Computed values

Calculations on InAlSn4O2 (space group P-6m2) with PBEsol yield a DOS at the Fermi level of 0.424 states/eV per atom.
With revPBE, we obtain for In2SbBi (space group P4mm) (external pressure of 1.5 GPa) a DOS at the Fermi level of 0.301 states/eV per atom.
With PBE, we obtain for Au2ZnSnTe4 (space group I-42m) a DOS at the Fermi level of 0.191 states/eV per atom.
With LAK, we obtain for IrPd3 (space group P-6m2) (at the lattice parameters of IrRh3) a DOS at the Fermi level of 1.547 states/eV per atom.
With revPBE, we obtain for Ga2NP (space group P3m1) (-3% biaxial strain in the (0001) plane) a DOS at the Fermi level of 0.114 states/eV per atom.
With LDA, we obtain for RuWO5 (space group Amm2) (+1.5% biaxial strain in (100), no Poisson relaxation) a DOS at the Fermi level of 0.234 states/eV per atom.
With PW91, we obtain for TaWAl (space group P-6m2) a DOS at the Fermi level of 0.618 states/eV per atom and an average electron speed at the Fermi level of 4.751 10⁵ m/s.
Calculations on AuAgHg2 (space group Pmm2) with r2SCAN yield a DOS at the Fermi level of 0.315 states/eV per atom and an average electron speed at the Fermi level of 11.91 10⁵ m/s.
Calculations on CoNiSi4 (space group R-3m) (-0.75% uniaxial strain along [11-20]) with r2SCAN yield a DOS at the Fermi level of 0.179 states/eV per atom.
With PBE, we obtain for γ-TiCu (space group P4/nmm) (+1% biaxial strain in the (100) plane, other dimensions held) a DOS at the Fermi level of 0.635 states/eV per atom and an average electron speed at the Fermi level of 3.839 10⁵ m/s.
With PBE+D3(BJ), we obtain for CdI2-type PtSe2 a DOS at the Fermi level of 0.258 states/eV per atom.
With r2SCAN, we obtain for WC2 (space group P6222) a DOS at the Fermi level of 0.311 states/eV per atom.
With rSCAN, we obtain for A15 V3Ga a DOS at the Fermi level of 1.951 states/eV per atom.
Calculations on WTaS2Te2 (space group P3m1) with PBE yield a DOS at the Fermi level of 0.758 states/eV per atom.
With AM05, we obtain for MgCuSe2 (space group P3m1) a DOS at the Fermi level of 0.570 states/eV per atom and an average electron speed at the Fermi level of 3.381 10⁵ m/s.
With rev-vdW-DF2, we obtain for Cr2MoCN2 (space group Amm2) (at 6 GPa) a DOS at the Fermi level of 0.567 states/eV per atom.